DFT results

crystal  symmetry  case  functional  mean nearest-neighbour Nb–Nb distance [angstrom]  average Nb–V nearest-neighbor distance [angstrom]  average Nb–Se nearest-neighbor distance [angstrom]  mean nearest-neighbour V–V distance [angstrom]  average V–Se nearest-neighbor distance [angstrom]
Nb1.167V3.833Se4  I4/m  random alloy  DFT (r2SCAN)  2.75  2.75  2.70  2.78  2.63